Simulation summary

A Br atom (bonded to Al; accepting an H bond from O; one of 3 alike) of intact adsorbed AlBr3 on hydroxylated alpha-phase Al$_{2}$O$_{3}$ (0001) with 15.3 × 10¹⁴ bridging OH groups per cm² (adsorbed at a surface density of 0.73 × 10¹⁴ per cm²) was studied in r2SCAN on r2SCAN+rVV10 geometries, where its Br Bader charge (ground state) equals -0.78 e, its atoms-in-molecules (AIM) charge on Br with the core vacancy present and its charge counted equals 0.02 e, its core-hole-induced increase in the adsorbate's Bader electron count (overestimates CT) equals 0.14 and its spread of initial-state Br 3d5/2 binding-energy shifts over like sites (maximum minus minimum) equals 0.17 eV.